At the r2SCAN level, Pd₂CuP (Pnma, orthorhombic) shows a worst-axis resistivity scaling figure of merit ρ0 × λ of 23.4 ×10⁻¹⁶ Ω m².
At the r2SCAN level, V₃PN (Cmcm, orthorhombic) shows a worst-axis resistivity scaling figure of merit ρ0 × λ of 18.1 ×10⁻¹⁶ Ω m².
At the r2SCAN level, LaMgSn6 (P4/mmm) shows a worst-axis resistivity scaling figure of merit ρ0 × λ of 14.4 ×10⁻¹⁶ Ω m².
According to r2SCAN, Nb₃NiB₇ (Cmcm, orthorhombic) has a worst-axis resistivity scaling figure of merit ρ0 × λ of 15.0 ×10⁻¹⁶ Ω m².
According to r2SCAN, W₂AlB (P6₃/mmc, hexagonal) has a worst-axis resistivity scaling figure of merit ρ0 × λ of 21.4 ×10⁻¹⁶ Ω m².
According to r2SCAN, Nb₁₂CuSn₃ (Pmmm, orthorhombic) has a worst-axis resistivity scaling figure of merit ρ0 × λ of 17.2 ×10⁻¹⁶ Ω m².
According to r2SCAN, FeCuP₆ (C2/m, monoclinic) has a worst-axis resistivity scaling figure of merit ρ0 × λ of 55.0 ×10⁻¹⁶ Ω m².
At the r2SCAN level, Sc2Pd2Zn (Immm) shows a worst-axis resistivity scaling figure of merit ρ0 × λ of 26.0 ×10⁻¹⁶ Ω m².
At the r2SCAN level, Y₂Sn₃Sb (I4₁/amd, tetragonal) shows a worst-axis resistivity scaling figure of merit ρ0 × λ of 39.7 ×10⁻¹⁶ Ω m².
According to r2SCAN, Ti₃CrCo₂ (P4/mmm, tetragonal) has a worst-axis resistivity scaling figure of merit ρ0 × λ of 18.0 ×10⁻¹⁶ Ω m² and a spin polarization P of the electric current of 31 %.
At the r2SCAN level, NaTcRhP₂ (I4̄m2, tetragonal) shows a worst-axis resistivity scaling figure of merit ρ0 × λ of 16.6 ×10⁻¹⁶ Ω m².
At the r2SCAN level, UAuSi (P6̄m2, hexagonal) shows a worst-axis resistivity scaling figure of merit ρ0 × λ of 36.1 ×10⁻¹⁶ Ω m².